DFT results

r²SCAN+rVV10 run on NiAl (110) (Pm-3m) on a Ba2ZnN2 (001) (I4/mmm) substrate finished: shortest interatomic distance across the interface = 3.35 Å, interface dipole potential = 2.80 eV
r²SCAN+rVV10 run on Mo2GaC (10-10) (P63/mmc) on a ZnSnAs2 (101) (I-42d) substrate (remark: this method failed a lab check: work of separation) finished: separation work = 1.25 J/m2
r²SCAN+rVV10 with HSE06 band edges run on GaGeTe/W0.75Mo0.25S2 van der Waals heterostructure (remark: this method failed a lab check: barrier for holes) finished: valence band offset (W0.75Mo0.25S2 relative to GaGeTe) = -0.630 eV
r²SCAN+rVV10 run on YOI/arsenene van der Waals heterostructure finished: interfacial binding energy (Eb) = 10.6 meV/Å², vdW gap width = 3.84 Å, interface dipole energy = -0.109 eV
r²SCAN+rVV10 run on ZrSi2 (001) (Cmcm) on a SrGa4O7 (100) (C2/c) substrate, fit 2 (remark: this method failed a lab check: work of separation) finished: separation work = 1.83 J/m2
a dielectric-dependent hybrid + spin-orbit coupling run on LaScO3/KNbO3 interface grown on GdScO3(001) (remark: this method failed a lab check: barrier for electrons) finished: conduction band offset (KNbO3 relative to LaScO3) = -3.27 eV
r²SCAN+rVV10 with HSE06 band edges run on film of AlP (110) (F-43m) on LaYO3 (110) (Pnma) finished: valence band offset (AlP relative to LaYO3) = 2.05 eV, conduction band offset (AlP relative to LaYO3) = -2.04 eV
r²SCAN+rVV10 with HSE06 band edges run on film of SnSe2 (0001) (P-3m1) on Gd3BiO3 (001) (C2/m) (remark: 4f levels left out) finished: valence band offset (SnSe2 relative to Gd3BiO3) = -1.73 eV, conduction band offset (SnSe2 relative to Gd3BiO3) = -1.08 eV
r²SCAN+rVV10 run on Ir (111) (Fm-3m) on a MoO2 (010) (P21/c) substrate finished: separation work = 2.46 J/m2, shortest interatomic distance across the interface = 2.00 Å, work function difference (Ir minus MoO2) = -0.573 eV
r²SCAN+rVV10 run on Ca3VN3 (001) (Cmcm) on an AlAs (110) (F-43m) substrate finished: separation work = 1.50 J/m2, shortest interatomic distance across the interface = 1.90 Å, interface dipole potential = -1.58 eV
r²SCAN+rVV10 run on TaSi2 (10-10) (P6422) on a NaCl (100) (Fm-3m) substrate (remark: this method failed a lab check: work of separation) finished: separation work = 0.808 J/m2
r²SCAN+rVV10 run on MoP (10-10) (P-6m2) on a C (100) (Fd-3m) substrate (remark: this method failed a lab check: work of separation) finished: separation work = 2.48 J/m2
r²SCAN+rVV10 with HSE06 band edges run on film of La4Ti3O12 (10-14) (R-3) on BaMoO4 (001) (I41/a) finished: valence band offset (La4Ti3O12 relative to BaMoO4) = 1.67 eV, conduction band offset (La4Ti3O12 relative to BaMoO4) = 0.639 eV
r²SCAN+rVV10 with HSE06 band edges run on SnSe2/PtS2 van der Waals heterostructure (remark: this method failed a lab check: barrier for holes) finished: valence band offset (PtS2 relative to SnSe2) = -0.350 eV
r²SCAN+rVV10 run on TiN (100) (Fm-3m) on a TiNiSn (100) (F-43m) substrate finished: shortest interatomic distance across the interface = 1.85 Å, interface dipole potential = -1.22 eV
DFT-r2SCAN run on lutetium iron germanide LuFe4Ge2 [Pnnm] finished: density = 8.82 g/cm³, formation energy with respect to competing phases = 28 meV/atom, cohesive energy per atom = 4.67 eV/atom, total DOS at the Fermi energy = 0.45 per eV per atom